DFT results

[r2SCAN+rVV10] Ge0.933Hg0.067Te in R3m, random substitutional alloy: formation energy = 0.0 eV/atom
[r2SCAN+rVV10] Y3IrI3 in P21/m: formation energy = -1.3 eV/atom
[r2SCAN+rVV10] ZnBrCl in Pmm2: formation energy = -1.2 eV/atom
[r²SCAN] ZrGe0.25Si0.75O4 in I41/a, random substitutional alloy: formation energy = -3.2 eV/atom
[r²SCAN] Mg2Ge0.371Si0.629 in Fm-3m, random substitutional alloy: formation energy = -0.3 eV/atom
[r²SCAN] Ti3Te in I-4: formation energy = -0.4 eV/atom
[r²SCAN] Cu1.917Ag1.083PSe4 in Pmn21, random substitutional alloy: formation energy = -0.2 eV/atom
[r2SCAN+rVV10] rock salt LaSe in Fm-3m: formation energy = -2.3 eV/atom [lab value: formation enthalpy -2.099 eV/atom (cubic, 298 K)]
[r²SCAN] Mn3Ni0.25Cu0.75N in Pm-3m, random alloy: formation energy = -0.3 eV/atom
[r2SCAN+U] Sr2Mo0.25Ru0.75O4 in I4/mmm, random substitutional alloy (remark: One of its two starts of the spins gave no result, and may have been far lower, so its energies are only upper limits): formation energy = -2.5 eV/atom
[r²SCAN] YZr3N4 in Cmmm: formation energy = -1.9 eV/atom
[r²SCAN] BiF3 in P-3c1: formation energy = -2.6 eV/atom [lab value: BiF3 (phase not stated): formation enthalpy -2.359 eV/atom (298 K)]
[r²SCAN] Mn0.25Zr0.75Pt3 in Pm-3m, random substitutional alloy: formation energy = -1.0 eV/atom
[r2SCAN+U] Ni5O4(AsO4)2 in C2: formation energy = -1.1 eV/atom
[r2SCAN+U] YCr0.75P0.25O4 in I4122, random substitutional alloy: formation energy = -2.9 eV/atom
[r²SCAN] corundum-type Mg4Ta2O9: formation energy = -3.1 eV/atom
[r²SCAN] Y0.5La0.5B4 in P4/mbm, random substitutional alloy: formation energy = -0.6 eV/atom
[r²SCAN] GdAl0.25Sc0.75O3 in Pnma, random substitutional alloy: formation energy = -3.7 eV/atom
[r2SCAN+rVV10] TlUTe2Br in P21/m: formation energy = -0.9 eV/atom
[r2SCAN+rVV10] Sn2(SO4)3 in P-1: formation energy = -1.5 eV/atom
[r2SCAN+rVV10] tetragonal LaBiOS2: formation energy = -2.0 eV/atom
[r2SCAN+rVV10] Ba2MgPd2 in R-3m: formation energy = -0.5 eV/atom
[r2SCAN+rVV10] Ag2MgGeSe4 in I-4: formation energy = -0.5 eV/atom
[r²SCAN] SrPd3O4 in Pm-3n: formation energy = -1.3 eV/atom
[r2SCAN+rVV10] Sn0.619Cr0.381Se2 in P-3m1, random substitutional alloy: formation energy = -0.5 eV/atom
[r2SCAN+rVV10] Ag0.625Cu0.375InSe2 in I-42d, random substitutional alloy: formation energy = -0.5 eV/atom
[r2SCAN+rVV10] InAlAs2 in R3m: formation energy = -0.5 eV/atom
[r²SCAN] Ba2Nd2Co4O11 in Pmmm: formation energy = -2.3 eV/atom
[r²SCAN] Ag2FeF6 in C2/m: formation energy = -1.9 eV/atom
[r2SCAN+rVV10] Cd3TeS2 in Fdd2: formation energy = -0.7 eV/atom
[r2SCAN+rVV10] PdTe2 in Cmc21: formation energy = -0.3 eV/atom [lab value: PdTe2 (P-3m1): formation enthalpy -75.75 kJ/mol, or -0.2617 eV/atom (298.15 K, solution calorimetry)]
[r²SCAN] Ni0.75Co2.25B in Pnma, random alloy: formation energy = -0.1 eV/atom